PBE gives α-Ge an elastic stiffness coefficient c$_{11}$ of 103.6 GPa, an elastic stiffness coefficient c$_{12}$ of 38.23 GPa and an elastic stiffness coefficient c$_{44}$ of 51.06 GPa. In the lab, it shows a C11 of 128.35 GPa (single crystal, 298 K), a C12 of 47.9 GPa (single crystal, 293 K, ultrasonic) and a C44 of 67.1 GPa (single crystal, 298 K).